Simulation summary

crystal  symmetry  system  method  remark  result  lab value
Ag8Cr  I4/mmm, No. 139  -  DFT (r2SCAN)  -  lattice constant a 8.693 Å; lattice constant c 4.099 Å  -
In4Pd2Rh  I4/mmm, No. 139  -  DFT (r2SCAN)  -  lattice constant a 6.374 Å; lattice constant c 6.575 Å  -
niobium diselenide  P63/mmc, No. 194  Sn(Nb) center (site 2 of 2), on 1 of 12 sublattice sites  rev-vdW-DF2  -  lattice constant a 3.489 Å; lattice constant c 25.00 Å; mean distance from the doped site to its 6 nearest neighbours 2.798 Å; change in volume per atom 2.495 %  -
AuSbTe2  Cmmm, No. 65  I(Te) center, on 1 of 16 sublattice sites  DFT (r2SCAN)  -  lattice constant a 6.024 Å; lattice constant b 8.487 Å; lattice constant c 4.288 Å; mean distance from the doped site to its 6 nearest neighbours 3.097 Å; change in volume per atom 1.261 %  -
Ba2Ir3AgSn4  C222  Pb substituting for Sn (site 1 of 3), 1 in 12  DFT (r2SCAN)  -  lattice constant a 6.715 Å; lattice constant b 6.721 Å; lattice constant c 10.72 Å; mean distance from the doped site to its 4 nearest neighbours 2.781 Å; change in volume per atom 0.569 %  -
AlCu12PtCo2  C2/m, No. 12  -  DFT-PBEsol  -  lattice constant a 12.92 Å; lattice constant b 3.632 Å; lattice constant c 7.986 Å  -
Rb2Na3Br5  C2/m  -  hybrid DFT (HSE06)  -  lattice constant a 15.84 Å; lattice constant b 4.539 Å; lattice constant c 11.36 Å; density 3.178 g/cm³; mean distance to the nearest neighbour 3.023 Å; β of the conventional cell 125.1 °  -
DyLiSe2  R-3m, No. 166  -  DFT-PBEsol  -  lattice constant a 4.009 Å; lattice constant c 19.11 Å; density 6.134 g/cm³; mean distance to the nearest neighbour 2.800 Å; shortest distance between two atoms 2.791 Å  -
Sb3Se4  R-3m  -  r2SCAN+D3(BJ)  -  lattice constant a 4.199 Å; lattice constant c 37.17 Å  -
PdRu3Zr2Si3  Amm2, No. 38  -  DFT (r2SCAN)  -  lattice constant a 3.761 Å; lattice constant b 10.89 Å; lattice constant c 6.669 Å; density 8.224 g/cm³; mean distance to the nearest neighbour 2.519 Å; shortest distance between two atoms 2.426 Å  -
SnMn  P6/mmm, No. 191  -  DFT (r2SCAN)  -  lattice constant a 5.380 Å; lattice constant c 4.540 Å; density 7.601 g/cm³; mean distance to the nearest neighbour 2.710 Å; shortest distance between two atoms 2.690 Å  -
SnAg2  P-62m, No. 189  Pb(Ag) center (13-fold site), on 1 of 18 sublattice sites  DFT (r2SCAN)  doubtful: the cells may differ in a second way, such as a distortion that only some of them made, so their differences needn't come from the stated change  lattice constant a 8.007 Å; lattice constant c 3.380 Å; mean distance from the doped site to its 13 nearest neighbours 3.333 Å; change in volume per atom 5.163 %  -
Sc2YO4  Cmcm, No. 63  -  DFT (r2SCAN)  -  lattice constant a 3.120 Å; lattice constant b 10.33 Å; lattice constant c 10.29 Å  -
Sn2GeSi  Ama2  -  DFT (r2SCAN)  -  lattice constant a 4.274 Å; lattice constant b 12.16 Å; lattice constant c 8.627 Å  -
GaZnIr2  Fm-3m, No. 225  Ge(Ga) center, on 1 of 8 sublattice sites  DFT (r2SCAN)  -  lattice constant a 6.017 Å; mean distance from the doped site to its 8 nearest neighbours 2.579 Å; change in volume per atom 0.013 %  -
Pt5Ir4  I4/mmm, No. 139  -  DFT (r2SCAN)  -  lattice constant a 8.286 Å; lattice constant c 3.889 Å; density 21.70 g/cm³; mean distance to the nearest neighbour 2.688 Å; shortest distance between two atoms 2.621 Å  -
LN-type zinc metatitanate  -  Cr(Zn) center, on 1 of 8 sublattice sites  DFT (r2SCAN)  -  lattice constant a 5.077 Å; lattice constant c 13.76 Å; mean distance from the doped site to its 6 nearest neighbours 2.005 Å; change in volume per atom -0.198 %  -
indium bismuthide  P4/nmm, No. 129  Sc(In) center, on 1 of 16 sublattice sites  DFT-PBEsol  -  lattice constant a 4.907 Å; lattice constant c 4.812 Å; mean distance from the doped site to its 12 nearest neighbours 3.408 Å; change in volume per atom -0.847 %  -
bixbyite indium oxide  -  As(In) center (site 1 of 2), on 1 of 16 sublattice sites  DFT (r2SCAN)  -  lattice constant a 10.15 Å; mean distance from the doped site to its 6 nearest neighbours 2.152 Å; change in volume per atom -0.102 %  -
ZnMg5  R32, No. 155  -  DFT (r2SCAN)  -  lattice constant a 5.345 Å; lattice constant c 15.11 Å; density 2.490 g/cm³; mean distance to the nearest neighbour 3.066 Å; shortest distance between two atoms 3.052 Å  -
Cu4AuU  F-43m, No. 216  -  DFT-PBEsol  not the ground state  lattice constant a 7.020 Å  a = 7.079 Å (AuBe5 type, annealed 8 days at 727 C, X-ray diffraction)
Zn8S5Se3  Pmm2  Br substituting for Se (site 2 of 2), 1 in 6  DFT (r2SCAN)  -  lattice constant a 3.901 Å; lattice constant b 15.75 Å; lattice constant c 5.512 Å; mean distance from the doped site to its 4 nearest neighbours 2.651 Å; change in volume per atom 2.243 %  -
LiTaF6  R-3  Pb substituting for Li, 1 in 4  DFT (r2SCAN)  -  lattice constant a 5.178 Å; lattice constant c 14.55 Å; mean distance from the doped site to its 6 nearest neighbours 2.420 Å; change in volume per atom 9.080 %  -
NbCoSi  P4/nmm  Ga substituting for Si, 1 in 8  DFT (r2SCAN)  -  lattice constant a 3.609 Å; lattice constant c 6.205 Å; mean distance from the doped site to its 4 nearest neighbours 2.374 Å; change in volume per atom 0.851 %  -